WC gives rhombohedral LaAlO3 (space group R-3c) (remark: doubtful: it includes the strain energy of another functional's geometry) a relative energy vs. the I4/mcm polymorph of 0.050 meV/atom.